Q: What does DFT-r2SCAN give for cubic PdNbTaTi in F-43m?
A: The average atomic basin volume of titanium from Bader analysis is 10.6 Å^3, the average atomic basin volume of tantalum from Bader analysis is 16.8 Å^3, the average atomic basin volume of niobium from Bader analysis is 18.4 Å^3 and the average atomic basin volume of palladium from Bader analysis is 20.2 Å^3.

Task: estimate the DFT-r2SCAN result for hexagonal Ga4Ag6Sr in P-6m2.
Answer: average atomic basin volume of strontium from Bader analysis 19.7 Å^3, average atomic basin volume of silver from Bader analysis 20.4 Å^3 and average atomic basin volume of gallium from Bader analysis 17.2 Å^3

Task: estimate the DFT-r2SCAN result for tetragonal ZnPtIrV in P4mm.
Answer: average atomic basin volume of vanadium from Bader analysis 8.9 Å^3, average atomic basin volume of iridium from Bader analysis 18.0 Å^3, average atomic basin volume of platinum from Bader analysis 18.6 Å^3 and average atomic basin volume of zinc from Bader analysis 10.5 Å^3

Task: estimate the DFT-r2SCAN result for tetragonal Co2HfSc in P4/mmm.
Answer: average atomic basin volume of scandium from Bader analysis 10.4 Å^3, average atomic basin volume of hafnium from Bader analysis 14.5 Å^3 and average atomic basin volume of cobalt from Bader analysis 18.8 Å^3

Q: What does DFT-r2SCAN give for hexagonal Ni2MgSi in P63/mmc?
A: The average atomic basin volume of magnesium from Bader analysis is 5.5 Å^3, the average atomic basin volume of nickel from Bader analysis is 15.9 Å^3 and the average atomic basin volume of silicon from Bader analysis is 15.3 Å^3.

Q: What does DFT-r2SCAN give for monoclinic Ir2NiMg8 in C2/m?
A: The average atomic basin volume of magnesium from Bader analysis is 6.7 Å^3, the average atomic basin volume of nickel from Bader analysis is 41.5 Å^3 and the average atomic basin volume of iridium from Bader analysis is 48.4 Å^3.

Task: estimate the r2SCAN+rVV10 result for monoclinic PuLaTl2S4 in P2/m.
Answer: average atomic basin volume of thallium from Bader analysis 30.9 Å^3, average atomic basin volume of lanthanum from Bader analysis 21.1 Å^3, average atomic basin volume of plutonium from Bader analysis 20.8 Å^3 and average atomic basin volume of sulfur from Bader analysis 29.9 Å^3

Task: estimate the DFT-r2SCAN result for cubic InCu4Ge in F-43m.
Answer: average atomic basin volume of copper from Bader analysis 12.6 Å^3, average atomic basin volume of indium from Bader analysis 17.0 Å^3 and average atomic basin volume of germanium from Bader analysis 17.8 Å^3

Q: What does DFT-r2SCAN give for orthorhombic Ni12PrB6 in Cmc21?
A: The average atomic basin volume of praseodymium from Bader analysis is 18.6 Å^3, the average atomic basin volume of nickel from Bader analysis is 10.5 Å^3 and the average atomic basin volume of boron from Bader analysis is 7.8 Å^3.

Task: estimate the r2SCAN+rVV10 result for tetragonal Mg2KRbP2 in P4mm.
Answer: average atomic basin volume of rubidium from Bader analysis 28.9 Å^3, average atomic basin volume of potassium from Bader analysis 22.9 Å^3, average atomic basin volume of magnesium from Bader analysis 6.6 Å^3 and average atomic basin volume of phosphorus from Bader analysis 44.0 Å^3

Q: What does DFT-r2SCAN give for Zr2CuSb in P21/m?
A: The average atomic basin volume of zirconium from Bader analysis is 16.5 Å^3, the average atomic basin volume of copper from Bader analysis is 19.3 Å^3 and the average atomic basin volume of antimony from Bader analysis is 28.3 Å^3.

Task: estimate the DFT-r2SCAN result for Cs2S2O6 in P63mc.
Answer: average atomic basin volume of cesium from Bader analysis 37.1 Å^3, average atomic basin volume of sulfur from Bader analysis 5.5 Å^3 and average atomic basin volume of oxygen from Bader analysis 18.8 Å^3

Q: What does DFT-r2SCAN give for kesterite copper zinc tin sulphide?
A: The average atomic basin volume of copper from Bader analysis is 13.9 Å^3, the average atomic basin volume of zinc from Bader analysis is 13.1 Å^3, the average atomic basin volume of tin from Bader analysis is 18.6 Å^3 and the average atomic basin volume of sulfur from Bader analysis is 24.8 Å^3.

Task: estimate the r2SCAN+rVV10 result for monoclinic NiY4TeSe2 in P2/m.
Answer: average atomic basin volume of yttrium from Bader analysis 16.5 Å^3, average atomic basin volume of nickel from Bader analysis 30.4 Å^3, average atomic basin volume of tellurium from Bader analysis 37.3 Å^3 and average atomic basin volume of selenium from Bader analysis 32.6 Å^3

Q: What does DFT-r2SCAN give for orthorhombic Al2PtHf in Cmcm?
A: The average atomic basin volume of hafnium from Bader analysis is 15.2 Å^3, the average atomic basin volume of platinum from Bader analysis is 32.2 Å^3 and the average atomic basin volume of aluminum from Bader analysis is 10.0 Å^3.

Q: What does DFT-r2SCAN give for orthorhombic ZnTi4N2 in Cmcm?
A: The average atomic basin volume of titanium from Bader analysis is 10.3 Å^3, the average atomic basin volume of zinc from Bader analysis is 20.7 Å^3 and the average atomic basin volume of nitrogen from Bader analysis is 11.9 Å^3.

Task: estimate the r2SCAN+U result for triclinic Mn6Sr12O23 in P-1.
Answer: average atomic basin volume of strontium from Bader analysis 16.0 Å^3, average atomic basin volume of manganese from Bader analysis 7.5 Å^3 and average atomic basin volume of oxygen from Bader analysis 13.3 Å^3

Task: estimate the DFT-r2SCAN result for hexagonal Rh2Mg in P63/mmc.
Answer: average atomic basin volume of magnesium from Bader analysis 6.0 Å^3 and average atomic basin volume of rhodium from Bader analysis 20.6 Å^3

Task: estimate the DFT-r2SCAN result for cubic GaHfCo2 in Fm-3m.
Answer: average atomic basin volume of cobalt from Bader analysis 14.0 Å^3, average atomic basin volume of hafnium from Bader analysis 12.7 Å^3 and average atomic basin volume of gallium from Bader analysis 13.8 Å^3

Q: What does DFT-r2SCAN give for Er4RhIn in F-43m?
A: The average atomic basin volume of erbium from Bader analysis is 21.5 Å^3, the average atomic basin volume of rhodium from Bader analysis is 31.8 Å^3 and the average atomic basin volume of indium from Bader analysis is 34.0 Å^3.

Task: estimate the DFT-r2SCAN result for hexagonal Ga2Au2ZrGd in P-6m2.
Answer: average atomic basin volume of gadolinium from Bader analysis 18.1 Å^3, average atomic basin volume of zirconium from Bader analysis 14.7 Å^3, average atomic basin volume of gold from Bader analysis 25.3 Å^3 and average atomic basin volume of gallium from Bader analysis 17.8 Å^3

Q: What does DFT-r2SCAN give for monoclinic Au4CaBa5 in C2/m?
A: The average atomic basin volume of barium from Bader analysis is 43.7 Å^3, the average atomic basin volume of calcium from Bader analysis is 16.0 Å^3 and the average atomic basin volume of gold from Bader analysis is 45.5 Å^3.

Q: What does DFT-r2SCAN give for orthorhombic AlTi2Sc in Cmcm?
A: The average atomic basin volume of scandium from Bader analysis is 13.5 Å^3, the average atomic basin volume of titanium from Bader analysis is 16.7 Å^3 and the average atomic basin volume of aluminum from Bader analysis is 29.3 Å^3.

Task: estimate the r2SCAN+rVV10 result for C16H19NO2 in C2.
Answer: average atomic basin volume of carbon from Bader analysis 10.4 Å^3, average atomic basin volume of hydrogen from Bader analysis 6.0 Å^3, average atomic basin volume of oxygen from Bader analysis 17.1 Å^3 and average atomic basin volume of nitrogen from Bader analysis 14.1 Å^3

Q: What does r2SCAN+rVV10 give for orthorhombic C3H5KN2O5 in Pnnm?
A: The average atomic basin volume of potassium from Bader analysis is 17.8 Å^3, the average atomic basin volume of carbon from Bader analysis is 4.8 Å^3, the average atomic basin volume of oxygen from Bader analysis is 17.1 Å^3, the average atomic basin volume of nitrogen from Bader analysis is 15.2 Å^3 and the average atomic basin volume of hydrogen from Bader analysis is 2.1 Å^3.

Task: estimate the r2SCAN+rVV10 result for triclinic C17H13IN2O2Pd in P-1.
Answer: average atomic basin volume of nitrogen from Bader analysis 12.3 Å^3, average atomic basin volume of hydrogen from Bader analysis 5.9 Å^3, average atomic basin volume of palladium from Bader analysis 19.1 Å^3, average atomic basin volume of carbon from Bader analysis 10.4 Å^3, average atomic basin volume of oxygen from Bader analysis 17.3 Å^3 and average atomic basin volume of iodine from Bader analysis 48.8 Å^3

Q: What does r2SCAN+rVV10 give for Na4BaP2 in R-3m?
A: The average atomic basin volume of sodium from Bader analysis is 10.9 Å^3, the average atomic basin volume of barium from Bader analysis is 30.3 Å^3 and the average atomic basin volume of phosphorus from Bader analysis is 50.5 Å^3.

Q: What does DFT-r2SCAN give for orthorhombic AgLa in Pnma?
A: The average atomic basin volume of lanthanum from Bader analysis is 27.0 Å^3 and the average atomic basin volume of silver from Bader analysis is 30.4 Å^3.

Task: estimate the DFT-r2SCAN result for NbRu2Cu in P4/mmm.
Answer: average atomic basin volume of niobium from Bader analysis 12.2 Å^3, average atomic basin volume of ruthenium from Bader analysis 16.1 Å^3 and average atomic basin volume of copper from Bader analysis 11.7 Å^3

Q: What does DFT-r2SCAN give for orthorhombic PtSr2O4 in Pbam?
A: The average atomic basin volume of strontium from Bader analysis is 16.5 Å^3, the average atomic basin volume of platinum from Bader analysis is 14.1 Å^3 and the average atomic basin volume of oxygen from Bader analysis is 13.2 Å^3.

Task: estimate the r2SCAN+U result for triclinic MnV5P6O24 in P1.
Answer: average atomic basin volume of manganese from Bader analysis 9.7 Å^3, average atomic basin volume of vanadium from Bader analysis 8.3 Å^3, average atomic basin volume of phosphorus from Bader analysis 2.8 Å^3 and average atomic basin volume of oxygen from Bader analysis 14.9 Å^3

Q: What does DFT-r2SCAN give for orthorhombic Cu2PtSc2 in Immm?
A: The average atomic basin volume of scandium from Bader analysis is 11.0 Å^3, the average atomic basin volume of platinum from Bader analysis is 26.5 Å^3 and the average atomic basin volume of copper from Bader analysis is 17.0 Å^3.